Calculated properties

[r2SCAN+rVV10] orthorhombic PdS2 (Pbca), sheet, 1 layer: IP = 5.7 eV
[LDA] Ba2ScGaO4F2 (I4/mmm): static dielectric constant ε_0 = 23
[PBE+D3(BJ)] 1T-platinum diselenide (P-3m1), free-standing 2D crystal, 5-layer stack (remark: doubtful): N(E) within ~0.2 eV of E_F = 0.198 states/eV per atom
[PBE] AgAl3, (100)-cut slab, parent-cubic {111} orientation, thickness of about 10 Å, with replacement of the outermost aluminum by tin: work function = 4.0 eV